At the r2SCAN with a full core hole level, an O atom (neighbours Ga at 1.81 Å (which has 4 O), Ga at 1.86 Å (3 O), In at 2.14 Å (6 O); 3.06 Å from the defect) at an O vacancy (charge 0; the missing O was bonded to 1 Ga and 2 Zn; nearest metals Ga at 1.4 Å, Zn at 1.8 Å, Ga at 2.9 Å, Zn at 3.1 Å and Ga at 3.8 Å) in InGaZnO₄ in a low-density amorphous state at 5.53 g/cm³ (remark: such values missed their lab check; a learned potential made the glass) shows an O K-edge onset energy relative to that of the same atom in the defect-free cell of -0.25 eV and an E_centroid(with defect) − E_centroid(without defect) for the same atom's O K-edge absorption of 0.03 eV.